Computed values

| Crystal | System | Theory | Remark | Shortest pseudocubic lattice parameter [angstrom] | bpc (apc ≤ bpc ≤ cpc) [angstrom] | Longest pseudocubic lattice constant [angstrom] |
|---|---|---|---|---|---|---|
| Lu-doped Pbcn HfO₂ (6.25 cat.% Lu) with compensating O vacancies on 1.56% of O sites | σ = 0, single SQS configuration, Hf₃₀Lu₂O₆₃ | r2SCAN+rVV10 | not checked against measurements | 4.955 | 5.192 | 5.640 |
| Pbca-HfO₂ (antipolar orthorhombic polymorph) | lattice-matched to the polar phase's (111) plane under -2% biaxial strain, in its own preferred orientation by energy | PBEsol | not checked against measurements | 4.960 | 5.010 | 5.181 |
| monoclinic ZrO₂, space group P21/c | lattice-matched to the polar phase's (111) plane under +1% biaxial strain, in its own preferred orientation by energy | r²SCAN | not checked against measurements | 4.964 | 5.121 | 5.330 |
| tetragonal (P42/nmc) ZrO2 with Y on 3.12% of the cation sites, Ga on 3.12% of the cation sites and compensating vacancies on 1.56% of the O sites | stress-free, one quasi-random Zr30YGaO63 cell | r2SCAN+rVV10 | not checked against measurements | 5.085 | 5.089 | 5.186 |
| ZrO₂, tetragonal, S.G. P42/nmc, cation sites 6.25% Sc and 6.25% Ta | σ = 0, single SQS configuration, Zr₂₈Sc₂Ta₂O₆₄ | LDA | not checked against measurements | 5.020 | 5.025 | 5.110 |
| monoclinic (P21/c) phase of ZrO₂ doped with Si at 6.25% of cation sites in a planar arrangement filling adjacent cation layers in sequence, perpendicular to the polar phase's c axis | Zr₃₀Si₂O₆₄ cell at its equilibrium lattice parameters | HSE06 | not checked against measurements | 5.131 | 5.148 | 5.371 |
| HfO₂ in the antipolar Pbca structure with a cation-site Te doping level of 6.25% | σ = 0, single SQS configuration, Hf₃₀Te₂O₆₄ | r2SCAN+rVV10 | not checked against measurements | 5.011 | 5.069 | 5.236 |
| Zn-doped, O-deficient tetragonal ZrO₂ (P42/nmc) with Zn on 3.12% of cation sites and compensating vacancies on 1.56% of O sites | epitaxially strained to the (111) plane of the polar phase at -2% biaxial strain, in its own lowest-energy orientation, single Zr₃₁ZnO₆₃ SQS | r²SCAN | not checked against measurements | 5.085 | 5.089 | 5.233 |